| Formula | Case | Method | Lowest zone-center optical phonon frequency (negative if imaginary) [cm^-1] |
|---|---|---|---|
| L12 InNi3 | +2% strain applied along the [110] axis | DFT (PBEsol) | 124.4 |